Calculated properties

Within HSE06, HfAuCu4 [F-43m] ((001) biaxial strain, ε = +1%) is found to have a V/N of 14.1 Å^3/atom.

Within TASK, Zn3HgS2Se2 [R3m] is found to have a calculated band gap of 1.88 eV.